{"compound": "Ti4AgCu3Al4", "space_group": "Amm2", "method": "DFT-r2SCAN", "cell parameter a [angstrom]": 8.140, "lattice parameter b [angstrom]": 5.098, "c-axis lattice parameter [angstrom]": 8.715}